Simulation summary

PBEsol on r2SCAN geometries run on TiB₂ (#191), Cr_Ti (remark: not checked against measurements; may not be converged with the cell's size) finished: dissolution energy of Cr with elemental bulk Cr and Ti as reference states = 2.58 eV
PBEsol on r2SCAN geometries run on Y interstitial defect in hydrogenated a-C with 36 at.% H, q = +1, E_F = E_g/2 above the VBM, average of the lowest-energy sites of all cells (remark: not checked against measurements; the glass is a bond-switching model; the glass settled further in some cells) finished: solution energy relative to bulk Y = -0.25 eV, solution energy relative to a free yttrium atom = -4.86 eV
PBEsol on r2SCAN geometries run on strontium interstitial in amorphous hydrogenated silicon, 10 at.% hydrogen, q = +2, E_F = E_g/2 above the VBM, average of the lowest-energy sites of all cells (remark: not checked against measurements; a learned potential made the glass; the glass settled further in some cells; this method may prefer other sites) finished: solution energy relative to bulk Sr = -1.62 eV, solution energy relative to a free strontium atom = -3.43 eV
RPBE on r2SCAN geometries run on Ta₄N₅ (#87), Bi_N, most favorable crystallographically distinct site (remark: not checked against measurements) finished: dissolution energy of Bi with bulk Bi and N₂ as reference states = 8.29 eV
RPBE on r2SCAN geometries run on Al₃Ti (#139), Be_Al, most favorable crystallographically distinct site (remark: not checked against measurements) finished: dissolution energy of Be with elemental bulk Be and Al as reference states = 0.92 eV
r²SCAN run on IrO₂ (#136), Fe_O (remark: not checked against measurements) finished: dissolution energy of Fe with bulk Fe and O₂ as reference states = 4.25 eV
DD-PBE0 on r2SCAN geometries run on single added Ni atom in borophosphosilicate glass of composition B:P:Si = 3:2:14, q = -1, E_F = E_g/2 above the VBM, average of the lowest-energy sites of all cells (remark: not checked against measurements; the glass is a bond-switching model) finished: solution energy relative to a free nickel atom = 1.02 eV
PBE0-D3(BJ) on r2SCAN+rVV10 geometries run on amorphous SiO₂ (low density), one NO molecule, lowest-energy solute site in one amorphous cell, centred 3.11 Å from the nearest atom of the solute-free host, minimum solute–host separation r(N–O) = 2.94 Å (remark: not checked against measurements; the glass is a bond-switching model; the search can miss sites where the gas takes an electron or reacts) finished: ΔE_sol (free gas → dissolved state, negative if exothermic) = -0.27 eV